Computed values

According to GLLB-SC, CaTiO3 [P4mm] (remark: doubtful) has an electron effective mass of 0.84 m0.